Computed values

## trigonal In2HfBr6 (P-3)
r²SCAN+rVV10 results
mass per unit volume: 5.16 g/cc
signed distance to the hull of all other phases (positive above): 14 meV atom⁻¹
atomisation energy per atom: 3.55 eV atom⁻¹